Computed values

Tm$_2$Ni$_2$Al (100) (space group Immm), 4.1 Å thick film / DFT (PBEsol) / surface energy per unit area 1.32 J/m2
CaBi2TiO6 (space group R3), Cd substituting for Bi (3-fold site), 1 in 6 / DFT (PBEsol) (remark: doubtful: the moment doesn't fit the electron count, so bands are partly filled on this k-mesh) / total spin magnetic moment of the cell 0.875 μB / largest local magnetic moment (spin contribution) 0.161 μB
Y$_7$AuO$_{12}$ (space group P1), middle pair / PET-OMat-S (machine-learned potential) / energy of the pair relative to the two isolated defects -1.438 eV
BaOsCoO$_6$ (space group P312) / DFT (PBEsol) / K$_0$ 102 GPa
rock-salt GaN, substitutional Al on the Ga site, Al doping level: 12.5% / PBEsol+D3(BJ) / calculated max. energy gap near E$_F$ 0.783 eV / calculated gap between the highest occupied and lowest unoccupied levels 0.783 eV [lab value: undoped GaN (hexagonal): band gap 3.4 eV (298 K, direct, approximate)]
VPtSSe$_3$ (space group Cm) / HSE06+D3(BJ) / magnetization M 0.17 μB/atom
hcp Ba (space group P63/mmc), (10-10) surface, 3.8 Å film / HSE06 hybrid DFT (remark: doubtful: it includes the strain energy of another functional's geometry) / surface energy per unit area 0.37 J/m2
FeSi-type RuSi (space group P213), Cu substituting for Si, 1 in 16 / r2SCAN meta-GGA / unit-cell parameter a 4.702 Å / average of the 13 shortest interatomic distances from the doping site 2.695 Å / volumetric strain based on volume per atom -0.241 %
Mg3BeC2 (space group Pn-3m) / HSE06 hybrid DFT / CBM effective mass 0.26 m_e
Ti3VPdSi3 (space group Pm), neutral Pd vacancy, 32-atom cell / DFT (PBEsol) / mean density of states in a window of roughly ±0.4 eV centred on E$_F$ 0.823 states/eV per atom
Co$_2$Ru$_4$Ge$_2$Si (space group Amm2) / optPBE-vdW / magnetization M 0.48 μB/atom
TiNb$_6$Ga (space group Amm2), substitutional Mn on the Ti site, 1 of 4 replaced / HSE06 hybrid DFT / mean density of states in a window of roughly ±0.4 eV centred on E$_F$ 0.790 states/eV per atom
Mn2YGeSi, (100) film, thickness ≈ 8 Å, Re substituted for the outermost Mn / r2SCAN meta-GGA / mean density of states in a window of roughly ±0.2 eV centred on E$_F$ 0.714 states/eV per atom
RbKBrI (space group P4/mmm), neutral missing I atom, supercell size: 32 atoms / r2SCAN meta-GGA / total spin magnetic moment of the cell 1 μB / largest local magnetic moment (spin contribution) 0.010 μB
CdI$_3$ (space group C2), neutral missing Cd atom, supercell size: 32 atoms / HSE06 hybrid DFT / calculated max. energy gap near E$_F$ 1.526 eV / calculated gap between the highest occupied and lowest unoccupied levels 1.526 eV
AuInTe$_2$ (space group I-42m) / HSE06 hybrid DFT / unit-cell parameter a 6.305 Å / lattice parameter c 14.30 Å / D$_{calc}$ 6.623 g/cm^3 / average nearest-neighbor distance 2.650 Å / minimum interatomic distance 2.583 Å